DFT results

Q: What does DFT-r2SCAN give for AgIn6Sn (P-1)?
A: The imaginary part of the dielectric constant due to interband transitions at 3 eV is 6.6 and the imaginary part of the dielectric constant due to interband transitions at 5 eV is 2.2.

Task: estimate the DFT-r2SCAN result for cubic ZnCuPtTa (F-43m).
Answer: imaginary part of the dielectric constant due to interband transitions at 3 eV 13 and imaginary part of the dielectric constant due to interband transitions at 5 eV 12

Q: What does DFT-r2SCAN give for ScNbRu2 (Fm-3m)?
A: The imaginary part of the dielectric constant due to interband transitions at 3 eV is 24 and the imaginary part of the dielectric constant due to interband transitions at 5 eV is 14.

Q: What does DFT-r2SCAN give for Ti3ZnN (Cmcm)?
A: The imaginary part of the dielectric constant due to interband transitions at 0.5 eV is 43, the imaginary part of the dielectric constant due to interband transitions at 0.75 eV is 26, the imaginary part of the dielectric constant due to interband transitions at 1 eV is 22, the imaginary part of the dielectric constant due to interband transitions at 1.25 eV is 23, the imaginary part of the dielectric constant due to interband transitions at 1.5 eV is 29 and the imaginary part of the dielectric constant due to interband transitions at 2 eV is 20.

Q: What does DFT-r2SCAN give for hexagonal NiLaSi (P63/mmc)?
A: The imaginary part of the dielectric constant due to interband transitions at 3 eV is 8.9 and the imaginary part of the dielectric constant due to interband transitions at 5 eV is 7.2.

Q: What does DFT-r2SCAN give for tetragonal CuPd3Sr2As4 (P-4m2)?
A: The imaginary part of the dielectric constant due to interband transitions at 0.5 eV is 67, the imaginary part of the dielectric constant due to interband transitions at 0.75 eV is 45, the imaginary part of the dielectric constant due to interband transitions at 1 eV is 36, the imaginary part of the dielectric constant due to interband transitions at 1.25 eV is 25, the imaginary part of the dielectric constant due to interband transitions at 1.5 eV is 14 and the imaginary part of the dielectric constant due to interband transitions at 2 eV is 6.9.

Task: estimate the DFT-r2SCAN result for tetragonal CoLaGe3 (I4mm).
Answer: imaginary part of the dielectric constant due to interband transitions at 3 eV 17 and imaginary part of the dielectric constant due to interband transitions at 5 eV 12

Task: estimate the DFT-r2SCAN result for tetragonal PtIrRh2 (P4/mmm).
Answer: imaginary part of the dielectric constant due to interband transitions at 3 eV 15 and imaginary part of the dielectric constant due to interband transitions at 5 eV 4.1

Q: What does DFT-r2SCAN give for AgGa7 (Fm-3m)?
A: The imaginary part of the dielectric constant due to interband transitions at 0.5 eV is 176, the imaginary part of the dielectric constant due to interband transitions at 0.75 eV is 125, the imaginary part of the dielectric constant due to interband transitions at 1 eV is 75, the imaginary part of the dielectric constant due to interband transitions at 1.25 eV is 65, the imaginary part of the dielectric constant due to interband transitions at 1.5 eV is 50 and the imaginary part of the dielectric constant due to interband transitions at 2 eV is 20.

Task: estimate the DFT-r2SCAN result for orthorhombic RhZr3Hf2 (Cmmm).
Answer: imaginary part of the dielectric constant due to interband transitions at 3 eV 15 and imaginary part of the dielectric constant due to interband transitions at 5 eV 10

Task: estimate the DFT-r2SCAN result for Zr2PtIn (P4/mmm).
Answer: imaginary part of the dielectric constant due to interband transitions at 0.5 eV 81, imaginary part of the dielectric constant due to interband transitions at 0.75 eV 42, imaginary part of the dielectric constant due to interband transitions at 1 eV 32, imaginary part of the dielectric constant due to interband transitions at 1.25 eV 25, imaginary part of the dielectric constant due to interband transitions at 1.5 eV 19 and imaginary part of the dielectric constant due to interband transitions at 2 eV 14

Q: What does DFT-r2SCAN give for Sr3Pt2Ge4 (C2/m)?
A: The imaginary part of the dielectric constant due to interband transitions at 3 eV is 12 and the imaginary part of the dielectric constant due to interband transitions at 5 eV is 5.3.